Within DFT-r2SCAN, La2O2BrI (P4mm) is found to have a largest normal-mode wavenumber at the simulation cell's Brillouin-zone center of 524.0 cm^-1.

Sn4PbGeSi2 (I-4) was studied in r2SCAN+SOC, where its electronic density of states near the Fermi level (within about 0.4 eV) equals 0.056 states/eV per atom.

MgSiPAs (I212121) was studied in PET-MAD-S 1.6 (machine-learned potential), where its Hill-averaged shear modulus G_H equals 33.87 GPa, its Hill-averaged Young's modulus equals 86.80 GPa, its Poisson's ratio ν_H in the Hill approximation equals 0.281, its v_L (polycrystal) equals 6.127 km/s, its transverse wave speed c_T in a polycrystalline solid equals 3.380 km/s and its Debye temperature from elastic constants equals 399.2 K.

Within DFT-r2SCAN, OsNaCsO4 (I-4) is found to have an atomic volume of 23.4 Å^3/atom.

Au3AgPd6Sb2 (Cm) was studied in DFT-PBEsol, where its lowest optical-branch frequency at the BZ center (negative for an imaginary mode) equals 34.70 cm^-1.

CH4 (I-43m) (under 1 GPa pressure) was studied in PBEsol+D3(BJ), where its theoretical direct band gap equals 7.907 eV.

Within DFT-r2SCAN, CuHf3Mg2 (P4/mmm) is found to have an atomic volume of 19.9 Å^3/atom.

Within DFT-PBEsol, LiIn2SbTe2 (I-4m2) (+1.5% biaxial strain in the (110) plane, other dimensions held) is found to have a lowest optical-branch frequency at the BZ center (negative for an imaginary mode) of 37.18 cm^-1.